Fe3NiP2 (Pmn2_1), (100)-oriented surface, 7.0 Å thick film
functional: WC
vacuum work function: 4.6 eV

SnGeO4, (010) surface slab, roughly 7 angstroms thick, using the ordered phase's crystallographic axes, outermost oxygen atoms replaced by selenium
functional: PBE
vacuum work function: 4.9 eV

CoCuSi2, (010) surface slab, with a thickness of about 12 Å, orientation given in the ordered crystal's own axes
functional: PBE
vacuum work function: 4.0 eV

HfTiN2 (P-3m1), (10-10)-oriented surface, 5.3 Å thick film
functional: PBEsol
vacuum work function: 4.0 eV

LaNi2Ge2 (I4/mmm), (100) surface, 4.2 Å film
functional: r²SCAN
vacuum work function: 3.9 eV

HfSnSe4 (P2/m), sheet, 3 layers
functional: rev-vdW-DF2
vacuum work function: 6.0 eV

V3B2 (P4/mbm), (100)-oriented surface, 11.5 Å thick film
functional: optB86b-vdW
vacuum work function: 4.3 eV

ZrTiSi4 (Amm2), (010)-oriented surface, 5.4 Å thick film
functional: LDA
vacuum work function: 4.6 eV